Calculated properties

Within evGW0@r2SCAN, Be₄CsAs₃ in P4/mmm, No. 123 is found to have a calculated energy band gap of 1.29 eV. Sr₄As₂ClBr in P2/m, No. 10 was studied in SevenNet-l3i5 (machine-learned potential), where its volume equals 32.8 Å^3/atom. MnCu2Al in Fm-3m (on the lattice of MnNi2Al) was studied in DFT-HSE06 (remark: without LO-TO splitting), where its highest-frequency Γ mode without LO–TO splitting equals 301 1/cm. B₄P₂AsSb in Amm2, No. 38 (at a pressure of 5 GPa) was studied in DFT-r2SCAN, where its maximum first-shell bond length around antimony equals 2.174 Å and its ΔV/V0 equals -3.254 %. Within DFT-r2SCAN, monocalcium aluminate (CaAl₂O₄) in P2₁/m, No. 11 (biaxially strained by -1.6% in the (001) plane) is found to have a min. optical phonon freq. at Γ (imag. as negative) of 168.4 1/cm. CaK₂I₃Br in Cm, No. 8 was studied in DFT-r2SCAN (remark: doubtful), where its CBM effective mass equals 0.77 mₑ. aluminum monoselenide (AlSe) in R3m, No. 160 was studied in r2SCAN+D3(BJ), where its ΔEf equals -0.81 eV/atom. Within WC+SOC, Ba2Y2LiAg3 in I4mm is found to have a density of states N(E) averaged over approximately EF ± 0.2 eV of 0.925 states/eV per atom. InAl₅Ga₂N₈ in Pm, No. 6 was studied in DFT-r2SCAN, where its theoretical density equals 4.637 g/cm³, its mean distance to the closest neighbouring atom equals 1.907 Å, its lattice parameter a equals 5.129 Å, its unit-cell parameter b equals 6.362 Å, its c-axis lattice parameter equals 5.501 Å and its β angle of the conventional unit cell equals 90.16 degrees. ZrHfN₂O in I4mm, No. 107 was studied in MS0 (remark: doubtful), where its directionally averaged hole effective mass (harmonic mean) equals 0.704 mₑ. Within DFT-PBEsol, GaZnCu₆ in P-6m2, No. 187 is found to have a min. optical phonon freq. at Γ (imag. as negative) of 108.4 1/cm, a phonon-limited basal-plane resistivity at 300 K of 4.965 μΩ·cm, a ρph(300 K) along c of 3.410 μΩ·cm, an EPC constant λ of 0.228 and an electron mean free path at 300 K of 20.96 nm. Within WC, Pb3S2Se in Immm (remark: doubtful: the gap is so narrow that the bands may be crossed or inverted) is found to have a calculated smallest direct gap of 0.144 eV.